Calculated properties

We ran r²SCAN+rVV10 on a zinc dopant on a lithium site (ZnLi) (3-fold site) in hexagonal intermetallic LiCaSn (space group P-6m2) (1 in 12) (remark: doubtful) and found that its N(E) within ~0.4 eV of EF is 0.300 states/eV per atom.
We ran DFT-PBEsol on Zn substituting for Cu in fluorite-type Al2Cu (space group Fm-3m) (1 in 8) and found that its N(E) within ~0.4 eV of EF is 0.274 states/eV per atom.
We ran DFT-r2SCAN on monoclinic hafnium zirconium titanium nitride Hf₃ZrTi₂N₆ (space group C2/m) and found that its N(E) within ~0.4 eV of EF is 0.378 states/eV per atom.
When a nitrogen dopant on an oxygen site (NO) (site 2 of 2) in tetragonal strontium cobalt oxide Sr₂Co₂O₅ (space group P4/mmm) (20% N) is calculated with DFT-PBE (remark: doubtful), the N(E) within ~0.4 eV of EF is 0.591 states/eV per atom and the spin polarization near EF is -52.73 %.
When tetragonal Ge1 Si1 W1 (space group I4mm) is calculated with DFT-r2SCAN (remark: doubtful: the average over energy may be far from the value at the Fermi level itself, and can even change the other way), the N(E) within ~0.4 eV of EF is 0.147 states/eV per atom.
We ran DFT-r2SCAN on a gallium dopant on a germanium site (GaGe) (site 2 of 2) in monoclinic Ge2 Pd1 Pt3 Si2 (space group Pm) (25% Ga) and found that its N(E) within ~0.4 eV of EF is 0.228 states/eV per atom.
We ran DFT-PBE on a bismuth dopant on an arsenic site (BiAs) in cubic silver tetrathioarsenate (Ag₃AsS₄) (space group P-43m) (1 in 4) (remark: doubtful) and found that its N(E) within ~0.4 eV of EF is 0.322 states/eV per atom.
When a tin dopant on an arsenic site (SnAs) in cubic palladium diarsenide (PdAs₂) (space group Pa-3) (1 in 16) is calculated with DFT-r2SCAN, the N(E) within ~0.4 eV of EF is 0.280 states/eV per atom.
When a neutral native platinum interstitial (Ptᵢ) in monoclinic zirconium molybdenum platinum silicide ZrMoPt₄Si₆ (space group Pm) (24-atom cell) is calculated with DFT (LDA), the N(E) within ~0.4 eV of EF is 0.304 states/eV per atom.
When a gallium dopant on a platinum site (GaPt) (site 5 of 5) in orthorhombic As1 In2 P1 Pt10 (space group Pmmm) (10% Ga) is calculated with TPSS, the N(E) within ~0.4 eV of EF is 0.345 states/eV per atom.
When a neutral Nb vacancy (next to 2 C and 4 N) in Ti2NbCN2 (space group Amm2) (24-atom cell) is calculated with SCAN, the N(E) within ~0.4 eV of EF is 0.341 states/eV per atom.
We ran DFT-PBEsol on trigonal tungsten rhenium oxide W₂ReO₉ (space group P-3m1) and found that its N(E) within ~0.4 eV of EF is 0.140 states/eV per atom.
When a germanium dopant on a tin site (GeSn) in A15 Zr₃Sn (space group Pm-3n) (25% Ge) is calculated with DFT-r2SCAN, the N(E) within ~0.4 eV of EF is 1.141 states/eV per atom.
We ran WC on a barium dopant on a potassium site (BaK) (19-fold site) in orthorhombic Ag8 K2 Se3 Te3 (space group Pmm2) (1 in 4) and found that its N(E) within ~0.4 eV of EF is 0.290 states/eV per atom.
When HfVB4 (space group Immm) is calculated with WC, the N(E) within ~0.4 eV of EF is 0.353 states/eV per atom.
When orthorhombic zirconium niobium nitride ZrNbN₂ (space group Pmma) is calculated with DFT-PBEsol, the N(E) within ~0.4 eV of EF is 0.396 states/eV per atom.
We ran DFT (LDA) on Zn substituting for Al in A15 Nb3Al (space group Pm-3n) (12.5% Zn) and found that its N(E) within ~0.4 eV of EF is 1.265 states/eV per atom.
We ran DFT-PBEsol on N substituting for C (site 2 of 3) in Ti8C5 (space group R-3m) (1 in 10) and found that its N(E) within ~0.4 eV of EF is 0.473 states/eV per atom.
When Hf6Zr8ON13 (space group P-1) is calculated with DFT-PBE, the N(E) within ~0.4 eV of EF is 0.325 states/eV per atom.
When a zirconium dopant on a niobium site (ZrNb) in A15 niobium stannide (space group Pm-3n) (16.7% Zr) is calculated with optB88-vdW (remark: doubtful: the average over energy may be far from the value at the Fermi level itself, and can even change the other way), the N(E) within ~0.4 eV of EF is 1.279 states/eV per atom.
When a silicon dopant on an arsenic site (SiAs) in hexagonal trirubidium arsenide (Rb₃As) (space group P6₃/mmc) (1 in 6) is calculated with DFT-r2SCAN (remark: doubtful), the N(E) within ~0.4 eV of EF is 0.284 states/eV per atom.
We ran DFT-PBE on monoclinic Ni2 Pd1 Pt1 Si4 Ti4 (space group Pm) and found that its N(E) within ~0.4 eV of EF is 0.508 states/eV per atom and its enthalpy of mixing ΔH_mix from the Pmc21 end members Ti₂PtNiSi₂ and Ti₂PdNiSi₂ is -0.054 meV per atom.
When orthorhombic magnesium aluminum boride MgAlB₄ (space group Immm) is calculated with r²SCAN+D3(BJ), the N(E) within ~0.4 eV of EF is 0.127 states/eV per atom.
When a boron dopant on a carbon site (BC) in orthorhombic C1 Ge1 Si2 (space group Pmn2₁) (25% B) is calculated with DFT-PBEsol, the N(E) within ~0.4 eV of EF is 0.103 states/eV per atom.